First-principles data

Q: What does DFT-r2SCAN give for P3Rb3S8Sn in Cmcm?
A: The calculated Kane energy at the minimum direct band gap is 0.00 eV.

Q: What does r2SCAN+rVV10 give for F4S3Sb2Si in C2?
A: The calculated Kane energy at the minimum direct band gap is 0.36 eV.

Task: estimate the r2SCAN+rVV10 result for K2P2Si in Ibam.
Answer: calculated Kane energy at the minimum direct band gap 0.47 eV

Q: What does DFT-r2SCAN give for O6Ti2Zr in Pbcn?
A: The calculated Kane energy at the minimum direct band gap is 0.06 eV.

Task: estimate the DFT-r2SCAN result for ordered Hg0.5Cd0.5TiO3 in Pmn21.
Answer: calculated Kane energy at the minimum direct band gap 0.07 eV

Q: What does r2SCAN+rVV10 give for K2NiP2 in Cmcm?
A: The calculated Kane energy at the minimum direct band gap is 0.00 eV.

Task: estimate the DFT-r2SCAN result for orthorhombic InS in Pnnm.
Answer: calculated Kane energy at the minimum direct band gap 4.04 eV and calculated blueshift of the optical absorption onset from the electronic band gap 0.72 eV

Task: estimate the r2SCAN+rVV10 result for barium germanate (BaGeO3) in P-1 (gap: HSE06, wavelength: 589, thickness: 500).
Answer: calculated Kane energy at the minimum direct band gap 0.10 eV

Task: estimate the DFT-r2SCAN result for O8Th3Zr in I-42m.
Answer: calculated Kane energy at the minimum direct band gap 0.07 eV

Task: estimate the DFT-r2SCAN result for LiMg2N4Tc in Pc.
Answer: calculated Kane energy at the minimum direct band gap 0.03 eV

Q: What does DFT-r2SCAN give for AsCa4Cl5 in Cmmm?
A: The calculated Kane energy at the minimum direct band gap is 0.00 eV.

Q: What does DFT-r2SCAN give for BaO3Sb in R-3?
A: The calculated Kane energy at the minimum direct band gap is 3.34 eV.

Task: estimate the DFT-r2SCAN result for BiLiSe2 in R-3m (gap: HSE06, wavelength: 589, thickness: 500).
Answer: calculated Kane energy at the minimum direct band gap 0.85 eV

Task: estimate the r2SCAN+rVV10 result for HgNa4P2 in R-3m.
Answer: calculated Kane energy at the minimum direct band gap 0.00 eV and calculated blueshift of the optical absorption onset from the electronic band gap 0.60 eV

Task: estimate the r2SCAN+rVV10 result for tetragonal barium peroxide in I4/mmm (gap: HSE06, wavelength: 589, thickness: 500).
Answer: calculated Kane energy at the minimum direct band gap 0.00 eV

Q: What does r2SCAN+rVV10 give for Cs2S5Sn2 in C2/c?
A: The calculated Kane energy at the minimum direct band gap is 0.00 eV.

Task: estimate the r2SCAN+rVV10 result for Br4ClCs in Cmcm.
Answer: calculated Kane energy at the minimum direct band gap 0.00 eV

Q: What does r2SCAN+rVV10 give for vacancy-ordered double perovskite cesium titanium(IV) bromide?
A: The calculated Kane energy at the minimum direct band gap is 0.00 eV and the calculated blueshift of the optical absorption onset from the electronic band gap is 0.22 eV.

Task: estimate the DFT-r2SCAN result for KMoSbO6 in Ima2.
Answer: calculated Kane energy at the minimum direct band gap 0.09 eV

Task: estimate the DFT-r2SCAN result for AuBiO2 in P21/m (gap: HSE06, wavelength: 589, thickness: 500).
Answer: calculated Kane energy at the minimum direct band gap 0.73 eV

Task: estimate the DFT-r2SCAN result for As2HMg2Rb in I4mm.
Answer: calculated Kane energy at the minimum direct band gap 0.45 eV and calculated blueshift of the optical absorption onset from the electronic band gap 0.60 eV

Q: What does DFT-r2SCAN give for Ba3Ga2N4 in Pnna (gap: HSE06, wavelength: 589, thickness: 500)?
A: The calculated Kane energy at the minimum direct band gap is 0.04 eV.

Task: estimate the DFT-r2SCAN result for AlCLi in P63mc.
Answer: calculated Kane energy at the minimum direct band gap 8.35 eV

Q: What does DFT-r2SCAN give for sodium hydrogen sulfide (NaHS) in R3m?
A: The calculated Kane energy at the minimum direct band gap is 5.92 eV and the calculated blueshift of the optical absorption onset from the electronic band gap is 0.03 eV.

Task: estimate the r2SCAN+rVV10 result for Ca2N2Zn in I4/mmm.
Answer: calculated Kane energy at the minimum direct band gap 0.00 eV

Task: estimate the r2SCAN+rVV10 result for RbAuSe in Pmma.
Answer: calculated Kane energy at the minimum direct band gap 0.03 eV and calculated blueshift of the optical absorption onset from the electronic band gap 0.28 eV

Task: estimate the DFT-r2SCAN result for As2BeK4 in R-3m.
Answer: calculated Kane energy at the minimum direct band gap 0.00 eV

Q: What does DFT-r2SCAN give for S2SnSr in Pm?
A: The calculated Kane energy at the minimum direct band gap is 1.82 eV and the calculated blueshift of the optical absorption onset from the electronic band gap is 0.28 eV.

Q: What does DFT-r2SCAN give for ordered KNa1.5Li0.5Sb in P-4m2 (gap: HSE06, wavelength: 589, thickness: 500)?
A: The calculated Kane energy at the minimum direct band gap is 9.44 eV.

Task: estimate the DFT-r2SCAN result for Na2P2Rb2Zn in R-3m (gap: HSE06, wavelength: 589, thickness: 500).
Answer: calculated Kane energy at the minimum direct band gap 0.00 eV

Task: estimate the DFT-PBE result for ordered KI0.5Cl1.5 in R-3m (gap: HSE06, wavelength: 589, thickness: 500).
Answer: calculated Kane energy at the minimum direct band gap 0.00 eV

Q: What does DFT-r2SCAN give for CaTa2O6 in Pm-3?
A: The calculated Kane energy at the minimum direct band gap is 0.16 eV.